Calculated properties

compound  space group  case  theory  electron affinity (EA) [eV]
MgZn2Te3  Cc  (010) slab, 13.2 Å thick  HSE06  3.1